Simulation summary

HISS predicts that a Si dangling bond (backed by one Ge, one O and one Si) near the interface of HfO2/SiO2 on Si0.5Ge0.5(001) strained to Si (0.7 Å into the Si0.5Ge0.5 from interface 1, the upper (001) face of Si0.5Ge0.5 against SiO2, total charge +1, reaction: Si-H + H in a bond of the channel → bare Si + H2) (remark: one path at one site in one model; the same calculation in HSE06 missed its lab check) has an initial state energy (E$_{IS}$) with respect to the isolated neutral DB, gaseous H$_{2}$ and a hole at the Si$_{0.5}$Ge$_{0.5}$ valence band edge of -0.16 eV, an E(TS) − E(neutral DB) − E(H$_{2}$, gas) − E(hole at Si$_{0.5}$Ge$_{0.5}$ VBM) of 0.80 eV and a FS energy vs. bare neutral DB, H$_{2}$(g) and a hole at the Si$_{0.5}$Ge$_{0.5}$ VB edge of 0.02 eV.